Compound; Case; Method; Si–Si interatomic distance in the product geometry, shorter of the two new bonds [Å]; d_Si–Si in the final state (FS), longer of two bonds formed [Å]
bare Si(001)-2×1 surface; "reaction SiCl2(g) → SiCl2* (addition to dangling bonds; the Si atom bridges the two sites) at the two atoms of one dimer (bare Si and bare Si), 2.36 nm² slab cell"; r2SCAN+rVV10; 2.31; 2.32